Simulation summary

- oxygen vacancy near the a-La₂O₃/a-HfO₂ interface, distance to interface 2 = 2.2 Å, in a-HfO₂, Hf coordination number 4: HSE06 (remark: one site in one model; a metastable level; the glass itself may hold the carrier; the defect moves or rebonds away from this site; not converged with the cell's size; a lower structure may be missing; this method missed its lab check) ε(+2/+1) − E_VBM, a-La₂O₃ 3.95 eV, Ec − E(+2/+1), amorphous La₂O₃ 0.77 eV, ε(+2/+1) − E_VBM, a-HfO₂ 4.70 eV, Ec − E(+2/+1), amorphous HfO₂ 0.86 eV
- O_i near the a-La₂O₃/a-SiO₂ interface, 3.2 Å deep in the a-La₂O₃ layer measured from interface 1, with bonds to 4 La and 1 O when charged +2, and to 4 La when charged -2: TASK (remark: one site in one model; includes a wider rearrangement of the stack; the defect moves or rebonds away from this site; not converged with the cell's size; its depth differs with its charge; the same calculation in HSE06 missed its lab check) ε(+2/-2) − E_VBM, a-La₂O₃ 0.88 eV